compound, space group, method, result
InS, No. 58, GLLB-SC, harmonic mean of the directional hole effective masses 0.809 m₀
C₂₀H₁₇N₃O₃, No. 1, HSE06+D3, longest H bond length in the first coordination shell 1.094 Å